Simulation summary

Q: What does r2SCAN molecular dynamics give for one impact of a neutral 50 eV Ar atom on CH<sub>3</sub>-functionalized amorphous SiO<sub>2</sub> (4.1 Si-CH<sub>3</sub> per nm²) (incident along the normal, on a line that passes 0.98 Å from H 1.2 Å above the top and 1.54 Å from H 1.4 Å above the top, slab at 0 K, at the moment of the greatest force on the projectile) (remark: the total energy wasn't well conserved; one trajectory, not a mean; a learned potential made the glass)?
A: The projectile's kinetic energy is 25.79 eV.

Q: What does HSE06 ΔSCF on r2SCAN+rVV10 geometries give for a surface Zr atom (bonded to 6 O, and to N of the adsorbate; 1.2 Å below the adsorbate-free surface's top heavy atom) beside the adsorbed product of the step O-Zr(C5H5)(NMe2)2* → O-Zr(C5H5)(NMeCH2)* + HNMe2 (earlier: ZrCp(NMe2)3 binds at O-H and loses NMe2 as HNMe2) on hydroxyl-covered monoclinic ZrO<sub>2</sub>(-111) with a bridging OH density of 4.5 × 10¹⁴ cm⁻² (coverage 0.75 per nm²) (remark: its lab check passed, but had no case like this; the product may have lower forms; less sure, as electrons probably drifted into a level that the hole pulls down; less sure for a transition metal in a compound)?
A: The ΔE<sub>B</sub>(Zr 3d5/2) relative to the substrate line is 0.06 eV.

Task: estimate the r2SCAN result for a Li substitutional on B in c-BN.
Answer: d<sub>min</sub>(Li–N), q = +1 1.77 Å, Δr(Li) from the lattice site, q = +1 0.06 Å, d<sub>min</sub>(Li–N), q = -1 1.71 Å and Δr(Li) from the lattice site, q = -1 0.04 Å

Task: estimate the DD-PBE0 on HSE06 geometries result for a Ti–C defect pair (Ti<sub>Al</sub>–C<sub>N</sub>) in wurtzite AlN (charge +1, spin 1/2, about C3v symmetry, nucleus: C with 1 Ti at 1.97 Å and 3 Al at 1.98 Å, part of the defect and with the most spin).
Answer: isotropic ¹³C hyperfine coupling constant 34.7 MHz, dipolar ¹³C hyperfine coupling constant T (A∥ = a<sub>iso</sub> + 2T) 56.7 MHz and spin density integrated over the atom's Voronoi cell 0.607 electrons

Q: What does ωB97X-D3(BJ) give for gaseous MgCp(NEt2) (name: (cyclopentadienyl)(diethylamido)magnesium)?
A: The Hirshfeld charge on Mg is 0.53 e, the Hirshfeld charge on the Cp ligand is -0.22 e and the stockholder (Hirshfeld) charge of the diethylamido ligand is -0.31 e.

Task: estimate the PBEsol on r2SCAN geometries result for vacancy-mediated Hf diffusion in TiRu [Pm-3m] (on Ti's site, paired with a vacancy of Ti) (remark: the same calculation in r2SCAN missed its lab check).
Answer: diffusion activation energy at constant vacancy concentration 2.66 eV

Q: What does r2SCAN+rVV10 give for trisilylamine adsorbed on fluorinated bixbyite Y2O3(111), with 3.1 bridging F per nm² (coverage 0.52 per nm², intact)?
A: The deformation energy of the surface is 0.65 eV, the distortion energy of the adsorbate, E<sub>dist</sub>,ads is 2.25 eV, the interaction energy between the deformed adsorbate and the deformed surface is -4.44 eV and the nonlocal dispersion component of E<sub>ads</sub> is -0.47 eV.

Task: estimate the r2SCAN molecular dynamics result for the recoil ejection of OH from the surface of a-HfO<sub>2</sub> (6.7 OH/nm²) (kick along the outward normal to the group OH as a whole, which has 2 O-Hf bonds to the surface and whose O lies 1.41 Å below the highest atom, 1.19 nm² cell at 0 K, one trajectory after a recoil of 8.147 eV) (remark: a learned potential made the glass).
Answer: increase in potential energy at t = 5.73 fs 1.15 eV, increase in potential energy at t = 12.15 fs 2.92 eV, increase in potential energy at t = 18.32 fs 3.93 eV, increase in potential energy at t = 26.68 fs 4.72 eV, increase in potential energy at t = 37.16 fs 5.42 eV and increase in potential energy at t = 47.66 fs 5.89 eV

Task: estimate the ωB97M-V//ωB97X-D3(BJ) result for gaseous Fe(CO)3(py) (name: tricarbonyl(pyridine)iron) (remark: not checked against measurements; spin-contaminated).
Answer: VEA 0.58 eV, adiabatic electron affinity (EA_a) 0.90 eV and E(neutral) − E(anion) at the anion's equilibrium geometry 1.08 eV

Q: What does PBEsol give for the band of the bend of OH bonded to Al, Ga and In (the higher in wavenumber of 2 such; one mode per cell) at the reacting site after the step O-H* + O-AlMe2* → (O)2AlMe* + CH4 (earlier: AlMe3 monomer binds at O-H and loses Me as CH4) on amorphous InGaZnO<sub>4</sub> surface carrying 6.9 × 10¹⁴ OH/cm² (1.2 nm² cell) (remark: not checked against measurements; one small patch, and a learned potential made the glass; another conformer than in r2SCAN+rVV10; the product may have lower forms; rough, from few k-points)?
A: The sum of the two in-plane components of the infrared intensity per cell is 44 km/mol.

Task: estimate the r2SCAN result for the Ru_Mo-O_i pair in Mo [Im-3m] (108-site supercell, 4.84 Å apart, sharing 1 host neighbour, O beside 6 Mo) (remark: not checked against measurements; the interaction reaches far, so further shells and periodic images may matter).
Answer: binding energy (positive for attraction) 0.248 eV

Q: What does rev-vdW-DF2 give for subsurface interstitial C under the Si/Ti-terminated C54-TiSi<sub>2</sub>(131) surface (axes a < b < c, 1.4 C atoms/nm², most stable site up to 2.15 Å deep) (remark: a host atom moved far off its site)?
A: The vertical position of C above the clean surface's outermost atoms is -1.12 Å, the closest carbon–silicon contact distance is 1.93 Å, the closest carbon–titanium contact distance is 2.35 Å and the Bader effective charge of C is -1.93 e.

Task: estimate the HSE06 result for a Si substitutional on Ge in Ge<sub>4</sub>Se<sub>3</sub>S [P-1] (an ordered alloy, on the 2i site with 1 S + 2 Se neighbours at a mean 2.53 Å).
Answer: d<sub>min</sub>(Si–S), q = 0 2.30 Å and Δr(Si) from the lattice site, q = 0 0.09 Å

Q: What does HSE06 give for Tc on Zn's site in wurtzite ZnO [P63mc] (charge +2, spin 1/2, about Cs symmetry, nucleus: Zn with 4 O at 1.97 to 2.02 Å, 3.42 Å from the atom with the most spin) (remark: the ground state is unsure; the isotropic part lacks core polarization)?
A: The isotropic hyperfine coupling constant of ⁶⁷Zn is 7.17 MHz and the b(⁶⁷Zn) (hyperfine convention A∥ = a + 2b) is 0.48 MHz.

Task: estimate the HSE06 result for a F–F defect pair (F<sub>O</sub>–F<sub>O</sub>) in rutile TiO<sub>2</sub> [P4<sub>2</sub>/mnm] (charge 0, spin 1, about C2 symmetry, nucleus: Ti with 6 O at 1.87 to 2.03 Å, 2.87 Å from the atom with the most spin, mean of 2 alike) (remark: not checked against measurements).
Answer: nuclear quadrupole coupling constant C<sub>Q</sub> of ⁴⁷Ti 21.5 MHz and quadrupole asymmetry parameter 0.23

Task: estimate the PW6B95-D3(BJ)//ωB97X-D3(BJ) result for the gas-phase protolysis Al(CH3)2Cl + (CH3)3CNH2 → Al((CH3)3CNH)(CH3)2 + HCl.
Answer: H(products) − H(reactants) at 298 K 76.6 kJ mol⁻¹

Task: estimate the PBEsol ΔSCF on HSE06 geometries result for an O atom (bonded to 1 N at 1.54 Å and 2 Al at 1.77 to 1.84 Å; bonded to the added N; 5.1 Å into the amorphous Al2O3 from the interface) at an O vacancy with added N (charge +1; 5.3 Å into the amorphous Al2O3 from the interface) in a stack of amorphous Al2O3 on amorphous InGaZn4O7 (remark: atoms' shifts narrowly missed their lab check; one small model of the interface; a final state kept from drawing electrons into an empty level).
Answer: O 1s BE shift (reference: mean peak position inside the amorphous Al<sub>2</sub>O<sub>3</sub>, defect absent) 1.85 eV, initial-state part of ΔE<sub>B</sub>(O 1s) w.r.t. the mean E<sub>B</sub> of interior sites in amorphous Al<sub>2</sub>O<sub>3</sub> with the defect absent 2.15 eV and final-state contribution to the O 1s core-level shift relative to the mean line inside defect-free amorphous Al<sub>2</sub>O<sub>3</sub> -0.30 eV

Q: What does r2SCAN+rVV10 on rescaled rev-vdW-DF2 geometries give for O migration at W(110) (toward the bulk) (the most weakly bound atom of an adsorbed layer of 10.5 O atoms/nm² (6 per cell), with the others left on the surface, from its most stable site on the surface to that up to 2.15 Å deep) (remark: not checked against measurements; the saddle leads to a state with another adatom moved)?
A: The E<sub>a</sub> (overall, without ZPE) is 3.93 eV.

Q: What does binary-encounter-Bethe (BEB) theory on G0W0 levels//ωB97X-D3(BJ) give for gaseous ReO3(OMe) (name: methoxotrioxorhenium) (remark: not checked against measurements)?
A: The Maxwellian-averaged ionization rate coefficient at an electron temperature of 2 eV is 1.2e-16 m³/s, the Maxwellian-averaged ionization rate coefficient at an electron temperature of 3 eV is 1.4e-15 m³/s, the Maxwellian-averaged ionization rate coefficient at an electron temperature of 5 eV is 1.2e-14 m³/s and the Maxwellian-averaged ionization rate coefficient at an electron temperature of 10 eV is 7.3e-14 m³/s.

Q: What does PBEsol on r2SCAN geometries give for Mo interstitial in a-Ge<sub>2</sub>As<sub>3</sub>Se<sub>5</sub> (charge +1, mean over cells) (remark: not checked against measurements; a learned potential made the glass; an electronic state is unsure; the guest binds to a flaw of the glass in some cells)?
A: The barrier to diffuse 10 Å from its lowest-energy site is 1.67 eV.

Q: What does r2SCAN give for an O atom (bonded to 1 Ga and 2 Zn; 1.90 Å from the defect) at interstitial H (charge +1; as a hydroxyl; nearest metals Zn at 2.4 Å, Zn at 2.5 Å, Zn at 2.6 Å, Zn at 2.6 Å and Ga at 2.8 Å) in a-Ga-Zn-O (cation ratio Ga:Zn = 1:5) (remark: not checked against measurements; a learned potential made the glass; without the cell's charged background, about 0.2 eV higher per unit of positive charge; with the core hole its sign may differ)?
A: The initial-state chemical shift of the O 1s binding energy from its mean in the defect-free film is 0.88 eV and the change in the atom's initial-state O 1s binding energy on introducing the defect is 0.62 eV.

Task: estimate the r2SCAN result for a vacancy–Be defect pair (V<sub>As</sub>–Be<sub>Al</sub>) in zincblende AlAs (in its lowest form at each charge) (remark: not checked against measurements).
Answer: relaxation volume in charge state +2 with the Fermi level at the valence band maximum 6.8 Å3, relaxation volume ΔV<sub>rel</sub> of the +2 charge state, Fermi energy at the conduction band edge 0.5 Å3, strain derivative of the defect formation energy, dE_f/dε, for biaxial tension in the (001) plane, q = +2, E<sub>F</sub> at the VBM -34 meV/%, strain derivative of the defect formation energy for uniaxial stress along [110] (tensile strain positive), charge state +2, E<sub>F</sub> at the VBM, minimum over defect orientations -21 meV/% and upper limit over orientations of the formation energy vs. tensile strain slope, uniaxial stress along [110], charge +2, Fermi energy at the valence band edge -12 meV/%

Task: estimate the r2SCAN+rVV10 on rev-vdW-DF2 geometries result for an ordered monolayer of the amine C4H11N (R-NH2 → RNH2*, R = butyl) on bare WC(0001), ending in W (3.9 molecules per nm², 2 per cell) (remark: this kind of calculation missed its lab check; such changes were mostly too negative).
Answer: coating-induced work function change -2.70 eV

Q: What does HSE06 ΔSCF give for a Si atom (bonded to 3 O at 1.63 to 1.68 Å and 1 Si at 2.58 Å; 1.4 Å from the defect's centre; 2.0 Å into the amorphous SiO2 from the interface) at an O vacancy (charge 0; 3.1 Å into the amorphous SiO2 from the interface) in a stack of amorphous Hf<sub>0.5</sub>Zr<sub>0.5</sub>O<sub>2</sub> film on amorphous SiO<sub>2</sub> (remark: atoms' shifts narrowly missed their lab check; one small model of the interface; the frozen core made Si's shifts 12% too large in test molecules)?
A: The XPS binding-energy shift of Si 2p from the same atom's defect-free value is -0.73 eV.